According to HISS, Al in place of Ga with additional F near the interface of amorphous SiO<sub>2</sub> atop amorphous InGaZnO<sub>4</sub> in model 2 (4.1 Å deep in a-InGaZnO<sub>4</sub>, measured from interface 1) (remark: one site in one model; not checked against measurements) has an energy released on binding a free F atom, with the defect in charge state 0 both before and after of 1.25 eV.
At the HISS level, W substituting for Ga, with F added, near the a-Al<sub>2</sub>O<sub>3</sub>/a-InGaZnO<sub>4</sub> interface (2.4 Å deep in a-InGaZnO<sub>4</sub>, measured from interface 1) (remark: one site in one model; includes a wider rearrangement of the stack; not checked against measurements) shows an energy released on binding a free F atom, with the defect in charge state +2 both before and after of 5.49 eV, an energy required to remove the F atom to a free atom, with the Fermi level at the VBM of amorphous InGaZnO<sub>4</sub> of 2.37 eV, an E<sub>bind</sub> of F (isolated-atom reference, positive = stable against loss of the atom), E<sub>F</sub> at mid-gap of amorphous InGaZnO<sub>4</sub> of 4.15 eV and a detachment energy of fluorine as a free atom when the Fermi level lies at the conduction band edge of amorphous InGaZnO<sub>4</sub> of 5.49 eV.
According to HISS, a Si dangling bond (backed by two Si and one Ge) with added F near the interface of SiO2 on Si0.75Ge0.25(110) strained to Si (0.9 Å into the Si0.75Ge0.25 from interface 2) (remark: one site in one model; the site was built around H, so may be tight; a lower structure may be missing; not checked against measurements) has an energy released on binding a free F atom, with the defect in charge state 0 both before and after of 5.43 eV, a binding energy (BE) relative to gas-phase atomic F (E<sub>F</sub> − E<sub>VBM</sub> = 0 in Si<sub>0.75</sub>Ge<sub>0.25</sub>, positive means bound) of 5.40 eV, an E<sub>bind</sub>(F) (isolated-atom reference, exothermic positive, E<sub>F</sub> at midgap of Si<sub>0.75</sub>Ge<sub>0.25</sub>) of 5.43 eV and an energy cost of removing the bound F as a free atom with E<sub>F</sub> at the conduction band edge of Si<sub>0.75</sub>Ge<sub>0.25</sub> of 5.43 eV.
At the HSE level, an O vacancy with added F near the interface of La-doped HfO2/SiO2 on Si(001) (0.2 Å into the amorphous HfO2 from interface 2, the first interface of SiO2 with HfO2) (remark: one site in one model; not checked against measurements) shows an energy released on binding a free F atom, with the defect in charge state +1 both before and after of 6.33 eV.
At the r²SCAN level, an O vacancy with added F near the interface of amorphous HfO2 on amorphous In3GaZn2O8 (6.4 Å into the amorphous In3GaZn2O8 from interface 1) (remark: one site in one model; a lower structure may be missing; not checked against measurements) shows an energy required to remove the F atom to a free atom, with the Fermi level at the VBM of amorphous In<sub>3</sub>GaZn<sub>2</sub>O<sub>8</sub> of 3.42 eV, an E<sub>bind</sub> of F (isolated-atom reference, positive = stable against loss of the atom), E<sub>F</sub> at mid-gap of amorphous In<sub>3</sub>GaZn<sub>2</sub>O<sub>8</sub> of 4.01 eV and a detachment energy of fluorine as a free atom when the Fermi level lies at the conduction band edge of amorphous In<sub>3</sub>GaZn<sub>2</sub>O<sub>8</sub> of 4.60 eV.
At the HSE level, a Si dangling bond (backed by three C) with added F near the interface of nitrided SiO2 on the polar faces of 4H-SiC (0.7 Å into the 4H-SiC from interface 1, the Si face, (0001), of 4H-SiC against nitrided SiO2) (remark: one site in one model; the site was built around H, so may be tight; a lower structure may be missing; not checked against measurements) shows an energy released on binding a free F atom, with the defect in charge state 0 both before and after of 6.40 eV, an energy released on capture of an isolated fluorine atom from vacuum (E<sub>F</sub> − E<sub>V</sub> = 0 in 4H-SiC) of 4.86 eV, an E<sub>bind</sub>(F) (isolated-atom reference, exothermic positive, E<sub>F</sub> at midgap of 4H-SiC) of 6.40 eV and a binding energy relative to an isolated F atom with the Fermi level at the conduction band minimum of 4H-SiC (positive = bound) of 6.10 eV.
According to HSE, an O vacancy with added F near the interface of amorphous HfO2 on amorphous InGa3Zn2O8 (2.0 Å into the amorphous HfO2 from interface 1) (remark: one site in one model; not checked against measurements) has an energy released on binding a free F atom, with the defect in charge state +1 both before and after of 6.42 eV.
At the r²SCAN level, an O vacancy with added F near the HfO<sub>2</sub>/Si(001) interface (0.3 Å into the amorphous HfO2 from interface 1, the upper (001) face of Si against HfO2) (remark: one site in one model; not checked against measurements) shows an energy released on binding a free F atom, with the defect in charge state +1 both before and after of 6.35 eV.
At the HISS level, an O vacancy with added F near the interface of Al2O3 on Al0.25Ga0.75N(0001) (0.8 Å into amorphous Al<sub>2</sub>O<sub>3</sub> from interface 1 (Ga face, (0001), of Al<sub>0.25</sub>Ga<sub>0.75</sub>N)) (remark: one site in one model; a nearby site is lower; a lower state of another sort isn't counted; a lower structure may be missing; not checked against measurements) shows a binding energy (BE) relative to gas-phase atomic F (E<sub>F</sub> − E<sub>VBM</sub> = 0 in Al<sub>0.25</sub>Ga<sub>0.75</sub>N, positive means bound) of 3.76 eV and an E<sub>bind</sub>(F) (isolated-atom reference, exothermic positive, E<sub>F</sub> at midgap of Al<sub>0.25</sub>Ga<sub>0.75</sub>N) of 6.05 eV.
At the r²SCAN level, a Ga dangling bond (backed by three As) with added F near the interface of Al2O3 on In0.5Ga0.5As(110) (0.8 Å into the In0.5Ga0.5As from interface 2, the lower (110) face of In0.5Ga0.5As against Al2O3) (remark: one site in one model; the site was built around H, so may be tight; a lower structure may be missing; a nearby site is lower; a lower state of another sort isn't counted; not checked against measurements) shows an energy released on binding a free F atom, with the defect in charge state 0 both before and after of 5.44 eV, a binding energy (BE) relative to gas-phase atomic F (E<sub>F</sub> − E<sub>VBM</sub> = 0 in In<sub>0.5</sub>Ga<sub>0.5</sub>As, positive means bound) of 4.53 eV, an E<sub>bind</sub>(F) (isolated-atom reference, exothermic positive, E<sub>F</sub> at midgap of In<sub>0.5</sub>Ga<sub>0.5</sub>As) of 4.63 eV and an energy cost of removing the bound F as a free atom with E<sub>F</sub> at the conduction band edge of In<sub>0.5</sub>Ga<sub>0.5</sub>As of 4.72 eV.
According to r²SCAN, O vacancy with added F near the amorphous Al<sub>2</sub>O<sub>3</sub>/amorphous InGaZn<sub>4</sub>O<sub>7</sub> interface (0.2 Å deep in a-InGaZn<sub>4</sub>O<sub>7</sub>, measured from interface 2) (remark: one site in one model; includes a wider rearrangement of the stack; not checked against measurements) has an energy released on binding a free F atom, with the defect in charge state +1 both before and after of 6.39 eV.
According to r²SCAN, O vacancy with added F near the amorphous Al<sub>2</sub>O<sub>3</sub>/amorphous In<sub>3</sub>GaZn<sub>2</sub>O<sub>8</sub> interface (1.3 Å deep in a-Al<sub>2</sub>O<sub>3</sub>, measured from interface 1) (remark: one site in one model; a nearby site is lower; a lower state of another sort isn't counted; a lower structure may be missing; not checked against measurements) has an energy required to remove the F atom to a free atom, with the Fermi level at the VBM of amorphous In<sub>3</sub>GaZn<sub>2</sub>O<sub>8</sub> of 4.62 eV, an E<sub>bind</sub> of F (isolated-atom reference, positive = stable against loss of the atom), E<sub>F</sub> at mid-gap of amorphous In<sub>3</sub>GaZn<sub>2</sub>O<sub>8</sub> of 5.21 eV and a detachment energy of fluorine as a free atom when the Fermi level lies at the conduction band edge of amorphous In<sub>3</sub>GaZn<sub>2</sub>O<sub>8</sub> of 5.80 eV.
At the HSE06+D3(BJ) level, a Se vacancy with added F near the interface of amorphous HfO2 on monolayer WSe2 (1.6 Å from interface 1, on the WSe<sub>2</sub> monolayer side) (remark: one site in one model; includes a wider rearrangement of the stack; its depth differs with its charge; not checked against measurements) shows an energy released on binding a free F atom, with the defect in charge state -1 both before and after of 5.50 eV, an energy released on binding a free F atom, with the defect in charge state -2 both before and after of 5.92 eV, a binding energy (positive if bound) relative to a free F atom (Fermi level at mid-gap of monolayer WSe2) of 5.25 eV and a binding energy (positive if bound) relative to a free F atom (Fermi level at the CBM of monolayer WSe2) of 5.92 eV.
At the HISS level, a Si dangling bond (backed by two O and one Si) with added F near the interface of SiO2 on Si(110) (1.4 Å deep in a-SiO<sub>2</sub>, measured from interface 1) (remark: one site in one model; the site was built around H, so may be tight; a lower structure may be missing; not checked against measurements) shows an energy released on binding a free F atom, with the defect in charge state 0 both before and after of 6.69 eV, a F detachment energy to a free atom (electron chemical potential at the Si valence band top, positive if bound) of 5.92 eV, a F detachment energy to a free atom (electron chemical potential at Si midgap, positive if bound) of 6.62 eV and a F detachment energy to a free atom (electron chemical potential at the Si conduction band bottom, positive if bound) of 6.69 eV.